Calculated properties

| Crystal | Symmetry | System | experiment | Functional | Remark | Result |
|---|---|---|---|---|---|---|
| monoclinic WVTa2C3 | Cm, monoclinic | - | - | GGA-PBEsol | doubtful: two programs disagree under PBEsol | extinction coefficient at 589 nm 3.093; extinction coefficient at 193 nm 2.285 |
| tetragonal PtWHf2 | P4/mmm, tetragonal | - | - | HSE | - | calculated band gap 0.00 eV |
| tetragonal MoTa6 | I4/mmm, tetragonal | pressure: 6 GPa | - | HSE | - | calculated band gap 0.00 eV |
| tetragonal PbGa2CdAs4 | I-42m, tetragonal | - | - | PET-OMat-S+D3(BJ) (machine-learned potential) | - | shear modulus (Hill average) 24.38 GPa; Young's modulus (Hill average) 63.70 GPa; elastic constant C11 73.49 GPa; elastic constant C12 46.40 GPa; elastic constant C13 43.37 GPa; elastic constant C33 80.79 GPa |
| trigonal In3Au4Y2 | P-3m1, trigonal | - | - | GGA-PBEsol | - | volume 21.0 Å³/atom |
| Sc4ZrN5 | I4/m | +1% biaxial strain in the (100) plane | - | GGA-PBEsol | - | volume 11.4 Å³/atom |
| ZrP2O6H2 | P-3m1 | - | - | SevenNet-0+D3(BJ) (machine-learned potential) | - | bulk modulus 44 GPa |
| cubic RuScSrBaO6 | F-43m, cubic | - | - | PBEsol+SOC | not the ground state | net magnetic moment 0.27 μB/atom |
| trigonal Ga3Al3P2As4 | P3m1, trigonal | - | - | PET-MAD-S 1.6 (machine-learned potential) | - | volume 22.0 Å³/atom |
| triclinic C10H20MgO12 | P-1, triclinic | pressure: 1.5 GPa | - | optB88-vdW | - | hole mass (harmonic mean over directions) 3.959 m_e |
| monoclinic MoV2Te6 | C2/m, monoclinic | +1.5% strain along [100], no Poisson relaxation | - | r2SCAN+D3(BJ) | - | mean distance to the nearest neighbour 2.625 Å; shortest distance from Te to its first shell of neighbours 2.544 Å; longest distance from Te to its first shell of neighbours 2.834 Å |
| rhombohedral PbRbCl3 | R-3, rhombohedral | - | - | PBEsol+D3 | doubtful: it includes the strain energy of another functional's geometry | formation energy -1.72 eV/atom |
| monoclinic S | C2/m, monoclinic | pressure: 6 GPa | S (S8 molecular solid, Fddd) at ambient pressure: density 2.07 g/cm³ (298 K) | rev-vdW-DF2 | - | density 2.863 g/cm³; mean distance to the nearest neighbour 1.891 Å; mean distance from the S site to its first shell of neighbours 1.891 Å |
| orthorhombic SnGe | Amm2, orthorhombic | - | - | r²SCAN | - | formation energy 0.28 eV/atom |
| tetragonal Np2Se5 | P4_2/nmc, tetragonal | - | - | GGA-PBEsol | - | density of states within about 0.4 eV of the Fermi level 1.780 states/eV per atom; spin polarisation near the Fermi level 91.84 % |
| tetragonal WMnB | P4/mbm, tetragonal | same cell size and shape as MoWB | - | r²SCAN | - | net magnetic moment 1.12 μB/atom |
| orthorhombic RuTiCa4O8 | Cmmm, orthorhombic | - | - | r²SCAN | - | volume 12.6 Å³/atom |
| monoclinic Rh3IrMo8Nb4 | Cm, monoclinic | biaxial ε∥ = -1.5%, (001) plane | - | HSE | - | volume 15.3 Å³/atom |
| orthorhombic Ni3CuIr4 | Pmm2, orthorhombic | - | - | TM | doubtful: it includes the strain energy of another functional's geometry | energy relative to the Fmm2 order -0.469 meV/atom |
| orthorhombic PdK2Te2 | Cmc2_1, orthorhombic | - | - | r²SCAN | - | mean electron effective mass 0.52 m_e |
| K4WO5 | I4 | +2% biaxial strain in the (110) plane, other dimensions held | - | PBEsol+D3(BJ)-ATM | - | energy relative to the unstrained cell 3.533 meV/atom; mean in-plane stress, positive in tension 1.614 GPa |
| Cu2SnBi | P3m1 | - | - | r²SCAN | - | volume 20.0 Å³/atom |
| monoclinic InB3N2P2 | Pm, monoclinic | - | - | r²SCAN | - | density of states within about 0.2 eV of the Fermi level 0.123 states/eV per atom |
| trigonal Rh3Mn2Ge | P-3m1, trigonal | pressure: 6 GPa | - | rVV10 | - | volume 13.9 Å³/atom |
| Fe11Si | Cmmm | spins ferromagnetic | - | PBEsol+SOC | - | net magnetic moment 1.85 μB/atom |
| cubic perovskite ZrBaO3 | - | biaxial ε∥ = -2%, (110) plane | unstrained ZrBaO3 (cubic perovskite, Pm-3m): smallest direct gap 5.3 eV (Γ-Γ) | vdW-DF-C09 | - | calculated smallest direct gap 3.185 eV |
| orthorhombic VHf2TiO8 | C222, orthorhombic | biaxially strained by +2% in the (100) plane, cell otherwise fixed | - | r²SCAN | doubtful | density of states within about 0.4 eV of the Fermi level 0.112 states/eV per atom; energy relative to the unstrained cell 12.37 meV/atom |
| monoclinic SnTaMoS6 | Cm, monoclinic | - | - | r2SCAN+rVV10 | - | density of states within about 0.2 eV of the Fermi level 0.341 states/eV per atom |
| monoclinic NiGe2 | C2/m, monoclinic | uniaxial [100] strain of +1.5% | - | GGA-PBEsol | - | volume 14.9 Å³/atom |
| orthorhombic Zn2Pb2S3Te | Amm2, orthorhombic | - | - | r²SCAN | - | mean electron effective mass 0.44 m_e |
| tetragonal TaW4Nb5 | P4/mmm, tetragonal | - | - | SevenNet-l3i5 (machine-learned potential) | - | formation energy -0.09 eV/atom |
| monoclinic AuSrO2 | C2/m, monoclinic | uniaxial [010] strain of -0.5% | - | WC | - | energy relative to the unstrained cell 0.173 meV/atom; uniaxial stress, positive in tension -0.750 GPa |